Calculated properties

a shorted capacitor of tetragonal (P4mm) BaTiO3 (001) between SrO-ended SrRuO3(001) electrodes, 17 cation planes thick, ending in TiO2, cubic perovskite SrRuO3 strained to fit the film, abrupt single-domain model, with Zr in place of all the outermost cations at its top interface, polarized away from the top interface, at the interface that the polarization points toward
functional: r2SCAN+rVV10
remark: not checked against measurements
interfacial Ti–O contact density (Ti in the film, O in the electrode): 6.4 per nm²
shortest Ti(film)–O(electrode) distance: 1.83 Å
mean separation of film Ti and electrode O atoms in contact across the interface: 1.83 Å
interfacial O–Sr contact density (O in the film, Sr in the electrode): 25.4 per nm²
shortest O(film)–Sr(electrode) distance: 2.81 Å
mean separation of film O and electrode Sr atoms in contact across the interface: 2.81 Å